At the r²SCAN level, Mg₃RhIr₂In₃ intermetallic (space group P6̄2m) shows a Fermi-level density of states of 0.37 per eV per atom.

At the r²SCAN level, yttrium ruthenium copper carbide (Y₂RuCuC) (space group P4/mmm) shows a Fermi-level density of states of 0.44 per eV per atom.

According to r2SCAN+rVV10, strontium gold nitride (Sr₃AuN) (space group Pm3̄m) has a Fermi-level density of states of 0.49 per eV per atom.

At the r²SCAN level, BaSrAg₃ intermetallic (space group Cmcm) shows a Fermi-level density of states of 0.47 per eV per atom.

According to r²SCAN, Zr5AuZn4 (space group P4/mmm) has a Fermi-level density of states of 0.40 per eV per atom.

At the r²SCAN level, calcium hafnium zirconium nitride (CaHfZr₂N₄) (space group Imma) shows a Fermi-level density of states of 0.22 per eV per atom.

At the r²SCAN level, Y2Pt5Cu2Au (space group P4/mbm) shows a Fermi-level density of states of 0.41 per eV per atom.

According to r2SCAN+rVV10, USbTe (space group P4/nmm) has a Fermi-level density of states of 0.63 per eV per atom.

At the r²SCAN level, Co4Ni15Ge (space group P4/mmm) shows a Fermi-level density of states of 0.99 per eV per atom.

According to r²SCAN, Sc3IrIn3Sn2 (space group P-62m) has a Fermi-level density of states of 0.31 per eV per atom.

According to r²SCAN, Y₄NiCu₃ intermetallic (space group Pm) has a Fermi-level density of states of 0.58 per eV per atom.

At the r²SCAN level, lanthanum palladium arsenide (La₃Pd₄As₄) (space group Immm) shows a Fermi-level density of states of 0.35 per eV per atom.

At the r²SCAN level, niobium indium carbide (Nb₄InC₃) (space group P6₃/mmc) shows a Fermi-level density of states of 0.28 per eV per atom.

At the r²SCAN level, yttrium manganese silicide (YMn₂Si₂) (space group I4/mmm) shows a Fermi-level density of states of 0.38 per eV per atom.

According to r²SCAN, vanadium nickel germanide (VNi₁₂Ge₃) (space group P4/mmm) has a Fermi-level density of states of 0.29 per eV per atom.

According to r²SCAN, Ca₅Ag₄Sn intermetallic (space group P4/mmm) has a Fermi-level density of states of 0.64 per eV per atom.

At the r²SCAN level, Ni₃RhPt₄ intermetallic (space group I4/mmm) shows a Fermi-level density of states of 1.16 per eV per atom.

At the r²SCAN level, rhodium platinum boride (RhPt₃B) (space group Immm) shows a Fermi-level density of states of 0.90 per eV per atom.

According to r²SCAN, LaRu (space group P63/mmc) has a Fermi-level density of states of 0.46 per eV per atom.

At the r²SCAN level, Dy4Ir7Ge6 (space group Im-3m) shows a Fermi-level density of states of 0.30 per eV per atom.

According to r²SCAN, Ba2Au3Zn4Bi (space group P-4m2) has a Fermi-level density of states of 0.39 per eV per atom.

According to r²SCAN, Nb₅Ga₂Al intermetallic (space group I4/mcm) has a Fermi-level density of states of 0.57 per eV per atom.

At the r²SCAN level, DyCu2Si2 (space group I4/mmm) shows a Fermi-level density of states of 0.23 per eV per atom.

According to r²SCAN, Ni₁₃In₉ intermetallic (space group C2/m) has a Fermi-level density of states of 0.52 per eV per atom.

At the r²SCAN level, ScRh₂Ga intermetallic (space group P4/mmm) shows a Fermi-level density of states of 0.14 per eV per atom.

At the r²SCAN level, NiAu₆Zn₃ intermetallic (space group P2₁/m) shows a Fermi-level density of states of 0.35 per eV per atom.

At the r²SCAN level, Ti2FeNiIr2Al2 (space group P-4m2) shows a Fermi-level density of states of 0.41 per eV per atom.

According to r2SCAN+rVV10, AgCu2SnTe4 (space group I-42m) has a Fermi-level density of states of 0.45 per eV per atom.

According to r²SCAN, tantalum vanadium carbide (Ta₂V₃C₄) (space group C2/m) has a Fermi-level density of states of 0.41 per eV per atom.

At the r²SCAN level, BaAu₁₁Ga intermetallic (space group C2/m) shows a Fermi-level density of states of 0.26 per eV per atom.

According to r²SCAN, Ni2IrB (space group Cmcm) has a Fermi-level density of states of 0.80 per eV per atom.

According to r²SCAN, Mn₂Pd₂Au₅ intermetallic (space group Cc) has a Fermi-level density of states of 0.25 per eV per atom.